Simulation summary

r²SCAN+rVV10 gives the band of the torsion of OH bonded to Si (mixed with the torsion of OH bonded to Ge; one mode per cell) at the reacting site before the step Ge-O-H* + Hf(NMe2)4 → Ge-O-Hf(NMe2)3* + HNMe2 (earlier: GeCl4 binds at O-H and loses Cl as HCl, then H2O replaces the grafted group's Cl with OH, releasing HCl (three times)) on α-cristobalite SiO2(101) with a single-silanol density of 4.9 nm⁻² (1.6 nm² cell) (remark: not checked against measurements; less sure, as it couples to atoms that were held) a per-cell infrared absorption intensity for light polarized normal to the surface of 0.8 km/mol.

PBEsol on HSE06 geometries gives an Al substitutional on Y in bixbyite Y2O3 (charge -1, spin 1/2, on the Y site with 6 O at a mean 2.28 Å, about C1 symmetry, nucleus: O with 4 Y at 2.21 to 2.28 Å, 4.14 Å from the atom with the most spin) an a_iso(¹⁷O) of -13.1 MHz, an A_dip(¹⁷O) (A∥ = A_iso + 2A_dip) of -2.35 MHz and a Voronoi atomic spin population ρ of 0.055 electrons.

RPBE//r²SCAN+rVV10 predicts that the reaction Hf(acac)3* + F* + Sn(acac)2(g) → Hf(acac)4* + SnF(acac)(g) at a top Hf atom (originally bonded to 6 F; already out on the surface, 6.3 Å from its lattice site) on fluorinated (-111)-oriented slab of monoclinic HfO2 with 18.3 × 10¹⁴ fluorine atoms per cm² (in a rebuilt form of the surface, 1.31 nm² cell) (remark: not checked against measurements; a state may be metastable; crowded by its periodic images; the surface has many rebuilt forms, and lower ones may exist; the surface is metastable, as it has a lower form) has a ligand-uptake reaction energy of 1.65 eV.

rev-vdW-DF2 gives adsorbed MoF on the Si-terminated (110) surface of Mo3Si at a preadsorbed Si coverage of 14.8 atoms nm⁻² (1.35 nm² cell) (remark: the surface itself rearranges; the layer has a lower arrangement that the search missed) a q_Bader(ads) of 0.01 e, a Δφ on adsorption of 0.29 eV and a largest harmonic frequency of the adsorbed species of 594 1/cm.

r²SCAN+rVV10 gives the reaction 2 N (adatoms) → N2(g) (desorption of a group V dimer) at two adatoms in neighbouring hollows (bare N and bare N) on clean GaN(0001) with N adatoms, strained by −1.5% in its plane (not counting the cost of moving one adatom there from the 2×2 pattern, 1.02 nm² cell) (remark: not checked against measurements) an energy change of reaction, final state = separated products of 0.06 eV.

DD-r²SCAN + one-dimensional multiphonon theory with HSE06 coupling gives Os on Zn's site in wurtzite ZnO (P63mc) (net spin 1 μB at charge +3 and 0 μB at charge +2) (remark: from an extrapolated curve; other routes probably dominate; the repulsion is overstated; such values missed their lab check badly, and real capture can be far faster) a hole trapping cross-section at 300 K, direct multiphonon mechanism, trap charge +2 before capture of 3.4e-23 cm².

DD-PBE0 on HSE06 geometries gives a Ba substitutional on Hf adjacent to an interstitial Cu atom in monoclinic HfO2 (charge 0, spin 1/2, about C1 symmetry, nucleus: O with 1 Cu at 1.93 Å and 3 Hf at 2.11 to 2.22 Å, 1.93 Å from the atom with the most spin) an a_iso(¹⁷O) of -39.9 MHz, an A_dip(¹⁷O) (A∥ = A_iso + 2A_dip) of -17.1 MHz, a ¹⁷O quadrupole coupling constant of -3.24 MHz and a Voronoi atomic spin population ρ of 0.095 electrons.

DFT-PBEsol gives a kink in the alternating A- and B-type close-packed steps on the (0001) surface of Ti (P63/mmc) (unreconstructed, from the vicinal (-1 3 -2 18) surface with kinks 7.2 Å apart and terraces 9.0 Å wide, mean of the A and B steps, mean over the Ti atoms with 9 neighbours within 3.41 Å) an atomic shift from the bulk-truncated position perpendicular to the vicinal plane (positive toward the vacuum) of -0.02 Å, a mean bond-length relaxation (d − d_bulk)/d_bulk of -0.2 % and a centre of gravity of the occupied d states referenced to the Fermi energy of -1.09 eV.

HSE06 ΔSCF gives an N atom (bonded to 3 Si at 1.69 to 1.75 Å; 4.0 Å from the defect's centre; 0.4 Å into the amorphous Si4O5N2 from the interface) at a regular Si-Si bond with added 2 H (charge 0; 1.0 Å into the Si from the interface) in a stack of Si4O5N2 layer on the (001) surface of silicon (remark: atoms' shifts narrowly missed their lab check; one small model of the interface; a bond of the stack has broken) a N 1s chemical shift relative to the same atom in the absence of the defect of -0.03 eV.

PBEsol on HSE06 geometries gives an O vacancy (charge +2; 2.2 Å into the amorphous InGaZn4O7 from the interface; nearest its centre are Zn at 2.4 Å, Zn at 2.4 Å and Zn at 2.5 Å) in a stack of Al2O3 on InGaZn4O7 (both amorphous) (remark: atoms' shifts narrowly missed their lab check; one small model of the interface) an initial-state shift in the 1s binding energy of one oxygen atom caused by the defect centered 3.0 Å away of 0.78 eV, an initial-state shift in the 1s binding energy of one oxygen atom caused by the defect centered 3.1 Å away of 0.44 eV, an initial-state shift in the 1s binding energy of one oxygen atom caused by the defect centered 3.2 Å away of 0.64 eV, an initial-state shift in the 1s binding energy of one oxygen atom caused by the defect centered 3.3 Å away of 0.61 eV, an initial-state contribution to the defect-induced O 1s binding-energy shift ΔEB of an individual atom 3.5 Å from the defect center (algebraically lower of 2 distinct shifts at that distance) of 0.48 eV and a defect-induced O 1s BE shift without final-state effects (one atom 3.5 Å from the defect center, higher signed value of the 2 site types there) of 0.68 eV.

DFT-r2SCAN predicts that an Y substitutional on Al adjacent to an interstitial H atom in wurtzite AlN (charge +1) (remark: such values missed their lab check) has an initial-state N 1s core-level binding energy shift relative to the pristine crystal for an atom 0.6 Å from the defect center of 1.80 eV, an initial-state N 1s core-level binding energy shift relative to the pristine crystal for an atom 2.9 Å from the defect center of 1.04 eV, an initial-state N 1s core-level binding-energy shift relative to the perfect crystal (single atom 3.1 Å from the defect center, lower value of the 2 inequivalent sites at that distance) of 0.22 eV, an initial-state ΔEB(N 1s) w.r.t. perfect crystal (avg. of 3 atoms at r = 3.1 Å from defect center, higher-valued of 2 site types at this r) of 0.70 eV, a nitrogen 1s initial-state chemical shift in binding energy, referenced to the perfect lattice and averaged over the 2 atoms in the lower-valued of 2 distinct sets lying 3.2 Å from the centre of the defect of 0.08 eV and an initial-state ΔEB(N 1s) w.r.t. perfect crystal (avg. of 2 atoms at r = 3.2 Å from defect center, higher-valued of 2 site types at this r) of 0.49 eV.

LAK ΔSCF on r²SCAN geometries predicts that a Ga atom (with a share of the trapped electrons; neighbours O at 1.87, 1.96 and 2.02 Å; nearest metal Ga at 2.53 Å; 5.79 Å from the defect) at interstitial H (charge -1; as a hydroxyl; nearest metals Ga at 2.5 Å, Ga at 2.5 Å, Ga at 2.7 Å, Ga at 2.9 Å and Ga at 3.1 Å) in amorphous Ga2O3 (remark: not checked against measurements; a learned potential made the glass; metals trap two of the electrons; without the cell's charged background, about 0.2 eV higher per unit of positive charge) has a Ga 2p core-level binding energy shift relative to the Ga average in the defect-free film of -0.65 eV.

DFT-r2SCAN gives the Cu_Ru + C_i defect complex in Ru (P63/mmc) (96-site supercell, 3.31 Å apart, sharing 3 host neighbours, C beside 6 Ru) a minimum C-Ru distance of 1.99 Å.

PBEsol on HSE06 geometries predicts that Ge on Al's site next to Mg on Al's site in alpha-Al2O3 (R-3c) (charge +1, spin 1/2, about C1 symmetry, nucleus: Mg with 6 O at 1.93 to 2.11 Å, part of the defect, 2.01 Å from the atom with the most spin) (remark: HSE06, which gave the structure, may spread the hole too far; the sign means little, as η is near 1) has a ²⁵Mg nuclear quadrupole coupling constant of -5.22 MHz.

DFT-r2SCAN gives one F atom replacing one O atom in amorphous In-Ga-Zn oxide (In:Ga:Zn atomic ratio 2:3:1) (charge +1, as a fluoride ion, with F bonded to Ga at 1.94 Å, In at 2.26 Å, Zn at 2.32 Å) (remark: a learned potential made the glass) a highest local vibrational mode frequency of the defect (harmonic, frozen host) of 418 1/cm and a Bader partial charge on that fluorine of -0.80 e.

r²SCAN+rVV10//rev-vdW-DF2 gives BH2(ad) on an Ir(111) slab preloaded with 3.1 acac ligands per nm² (1.61 nm² cell, acac: acetylacetonate) (remark: the same calculation in rev-vdW-DF2 missed its lab check on clean surfaces; the layer rearranges into a lower form than its reference; an adsorbed state may be short-lived; the layer has a lower arrangement that the search missed; the search may have missed a lower arrangement of the layer; the clean surface's cell may differ in width) a weakening of adsorption relative to the clean surface (positive if weaker) of 0.53 eV.

r²SCAN on r²SCAN+rVV10 geometries gives the reaction In-O + H2S → In-SH + H-O of one molecule with one In-O bond in a-In2O3 (at one 2.1 Å bond picked as typical, with the attacked In bonded to 5 O, and the leaving O to 4 In at angles of 99°, 106° and 126° to the bond) (remark: barely checked against measurements; a learned potential made the glass; other bonds change too; probably about 0.2 eV too low, to judge by coupled cluster on molecules; the search is unsure in glasses with a metal; includes a lasting rearrangement of the glass) a reaction barrier measured from the free molecule and the empty glass of 4.33 eV.

RPBE on rescaled r²SCAN geometries gives a free-standing 0.72 nm thick (0001) film of TaN (P-6m2) (5 atomic layers, both faces Ta-terminated, with 6.7 F atoms/nm² adsorbed in an ordered layer on the top face, 300 K, current along [1-100]) (remark: not checked against measurements; functionals differ widely on its moments) a ballistic electrical conductance per unit width with a rigid -0.2 eV shift of the Fermi level of 6.54 G₀/nm, a ballistic electrical conductance per unit width with a rigid -0.1 eV shift of the Fermi level of 5.59 G₀/nm, a ballistic electrical conductance per unit width with a rigid +0.1 eV shift of the Fermi level of 3.73 G₀/nm and a ballistic electrical conductance per unit width with a rigid +0.2 eV shift of the Fermi level of 2.93 G₀/nm.

DFT-PBEsol gives m-HfO2 (space group P21/c) with substitutional Gd at 12.5% of cation sites and F at 6.25% of anion sites (stress-free, one quasi-random Hf28Gd4O60F4 cell) (remark: not checked against measurements; 4f levels left out) a calculated electronic band gap (counting any defect levels) of 4.10 eV.

DFT-r2SCAN gives an In atom (bonded to 5 O; 3.83 Å from the defect) at an O vacancy holding two H (charge 0; as two H on metals; the missing O was bonded to 3 In and 1 Ga; nearest metals In at 2.1 Å, Ga at 2.2 Å, In at 2.4 Å, In at 2.4 Å and Ga at 3.7 Å) in a-In–Ga–Zn–O with cation ratio In:Ga:Zn = 3:2:1 (remark: such values missed their lab check, which had only other elements; a learned potential made the glass) a QCC C_Q for In-115 of 82 MHz and a quadrupolar asymmetry of 0.55.

r²SCAN+rVV10 predicts that the reaction 1/2 F2(g) → F(surface) on initially bare Rh(111), after adsorbing 4.0 F per nm² (0.75 nm² cell) (remark: this method missed its lab check; r2SCAN+rVV10's magnetism here may be an artefact) has a mean energy of reaction for building up this coverage from zero of -2.88 eV and an avg. reaction energy, initial coverage 1.3 nm⁻², final coverage as stated of -2.89 eV.

r²SCAN with HSE06 band edges gives a Gd substitutional on Sr in ferroelectric SrBi2Ta2O9 (with the pure elements as reservoirs) (remark: the guest's 4f shell is frozen; not checked against measurements) a ΔHf (EF = E_VBM + Eg/2) of -2.12 eV and an equilibrium charge state for a mid-gap Fermi level of 1 e.

PBEsol on HSE06 geometries predicts that an O vacancy (charge 0; 0.4 Å into the Si0.5Ge0.5 from the interface; nearest its centre are Si at 1.4 Å, Si at 1.4 Å and O at 2.5 Å) in a stack of SiO2 on Si0.5Ge0.5(001) pseudomorphic to Si (remark: atoms' shifts narrowly missed their lab check; one small model of the interface; the alloy is an ordered stand-in) has a defect-induced Si 2p core-level binding energy shift (initial-state approximation, mean of 2 atoms at 4.1 Å from the defect centre, higher-valued of 2 groups there) of 0.10 eV and an initial-state shift in the 2p binding energy of one germanium atom caused by the defect centered 4.2 Å away of -0.02 eV.

optB86b-vdW on r²SCAN geometries predicts that vacancy-assisted Sb migration in ScAl (Pm-3m) (on Al's site, paired with a vacancy of Al, rich limits set by the pure elements or spontaneous vacancies, ignoring other compounds) (remark: the same calculation in r2SCAN missed its lab check; the whole cell distorts, so it may depend on the cell's size; an upper bound; diffusion in real samples may be far faster) has an activation energy for diffusion including vacancy formation in the scandium-rich limit of 2.59 eV and an activation energy for diffusion including vacancy formation in the aluminum-rich limit of 3.54 eV.

LAK on r²SCAN geometries predicts that an O atom (bonded to 1 In and 2 Ga; 2.67 Å from the defect) at an O vacancy holding two H (charge 0; as two H on metals; the missing O was bonded to 1 In and 2 Zn; nearest metals Zn at 2.0 Å, In at 2.0 Å, Zn at 2.3 Å, In at 3.2 Å and Ga at 3.5 Å) in a-In–Ga–Zn–O with cation ratio In:Ga:Zn = 3:1:2 (remark: such values missed their lab check; a learned potential made the glass) has a C_Q(¹⁷O) of 4.95 MHz.

r²SCAN-D4//ωB97X-D3(BJ) gives the gas-phase ligand exchange ZrH2F2 + AlH3 → ZrH3F + AlH2F (remark: not checked against measurements) an enthalpy change of the reaction at 298 K of 57.9 kJ/mol.

RPBE//r²SCAN+rVV10 gives the reaction HI(g) → I(surface) + 1/2 H2(g) on C54-type TiSi2(001), clean and reconstructed, after I adsorption at 7.7 nm⁻² (1.57 nm² cell) (remark: not checked against measurements; a rebuilt layer, which a real surface needn't reach) a mean energy of reaction for building up this coverage from zero of -0.94 eV.

r²SCAN+rVV10 predicts that a bilayer of GaSe-type GaInSe2 (Se-Ga-In-Se from the bottom) on GaSe-type GaInSe2 (Se-In-Ga-Se from the bottom) in AbbA BaaB stacking (sites lettered from the bottom, anions in capitals) (remark: not checked against measurements; rough, as the fitted sliding curve is poor) has an interlayer shear mode frequency in the rigid-layer approximation of 12.4 1/cm.

PBE0-D3(BJ)/SMD//B3LYP-D4 gives Si–H bond breaking in the silicon cluster model SiH2(SiH3)–H by the HF2⁻ anion and NH4⁺ cation in aqueous solution (3 further explicit waters, etchant at 1 mol/L, its parts already together, associative path) (remark: this method missed its lab check) a Gibbs free energy of association of the separated reactants into the reactant complex at 25 °C of 33.1 kJ/mol, a Gibbs energy of activation for TS1 measured from the separated reactants (Si-F formation and H transfer, 25 °C) of 69.9 kJ/mol, a free energy ΔG of the reaction intermediate referenced to infinitely separated reactants (adduct, 25 °C) of 66.0 kJ/mol, a Gibbs free energy of TS2 (Si–H bond cleavage with H transfer) relative to the separated reactants at 25 °C of 72.0 kJ/mol and a Gibbs energy ΔG of the post-reactive complex relative to the reactants at infinite separation (25 °C) of -36.3 kJ/mol.

LAK on r²SCAN geometries predicts that heavily manganese-doped silicon (Fd-3m, 3.12% of sites substituted, 1.5×10²¹ cm⁻³) (periodic array of neutral dopants, at the undoped r2SCAN lattice, no spin-orbit coupling) (remark: not checked against measurements) has a calculated band gap Eg of the undoped host of 1.137 eV.

RPBE predicts that a perfect crystal of fcc Cu (pulled normal to (335) at 0 K with the lateral lattice held and no shear, in its smallest cell, which allows no slip) (remark: not checked against measurements) has a peak normal stress σ_max in an ab initio tensile test of 17.8 GPa.

ωB97M-V without VV10//ωB97X-D3(BJ) gives gaseous Zr(OMe)4(PH3) (name: tetramethoxo(phosphine)zirconium) (remark: not checked against measurements) an isotropic static electronic polarizability of 21.3 Å3.